According to r2SCAN ΔSCF on r2SCAN+rVV10 geometries, an N atom (bonded to 2 C and Hf, and to Hf of the surface) of intact adsorbed HfCp(NMe2)3 on fluorinated monoclinic HfO2(-111), with 18.3 F per nm² (coverage 0.76 per nm²) (remark: its lab check passed, but had no case like this; the surface is metastable, as it has a lower form; a bond of the surface opens) has a N 1s core-level binding energy (CLBE, from the surface's pre-adsorption vacuum level, aligned to one measured peak) of 405.78 eV.
According to r2SCAN ΔSCF on r2SCAN+rVV10 geometries, a surface N atom (bonded to 3 Al, and to Al of the adsorbate; 1.8 Å below the adsorbate-free surface's top heavy atom) beside the adsorbed product of the step N-AlMe(OiPr)* + N2H4 → N-Al(OiPr)(NHNH2)* + CH4 (earlier: AlMe2(OiPr) monomer binds at N-H and loses Me as CH4) on AlN(10-10), with one NH2 on each top Al and one H on each top N (coverage 1.08 per nm²) (remark: its lab check passed, but had no case like this; the product may have lower forms) has a N 1s core-level binding energy (CLBE, from the surface's pre-adsorption vacuum level, aligned to one measured peak) of 400.62 eV, a ΔBE(N 1s) vs. the substrate peak of -0.24 eV, a N 1s initial-state shift vs. the substrate line of -0.41 eV and a N 1s final-state shift vs. the substrate line of 0.17 eV.
At the RPBE ΔSCF on r2SCAN+rVV10 geometries level, an N atom (in C8H24N4Ta; bonded to 2 C and Ta; one of 4 alike) of the adsorbed product of the step Ta(NMe2)5 → Ta(NMe2)4* + NMe2* on pristine Cu(111) (areal coverage of 1.14 per square nanometer) (remark: its lab check passed, but had no case like this; the product may have lower forms; the hole is probably overscreened in this small cell) shows a BE(N 1s) relative to the Fermi edge with single-line experimental calibration of 399.00 eV.
According to HSE06 ΔSCF on r2SCAN+rVV10 geometries, a surface N atom (bonded to H and Si, and to C of the adsorbate; 0.2 Å below the adsorbate-free surface's top heavy atom) beside reacted CO (inserted into a surface Si-N bond) on a-Si3N4 whose surface holds 4.3 F and 4.3 NH per nm² (areal coverage of 0.86 per square nanometer) (remark: its lab check passed, but had no case like this; one small patch, and a learned potential made the glass; the surface is metastable, as it has a lower form; other products may be lower) has a N 1s core-level binding energy (CLBE, from the surface's pre-adsorption vacuum level, aligned to one measured peak) of 403.96 eV and a ΔBE(N 1s) vs. the substrate peak of 1.05 eV.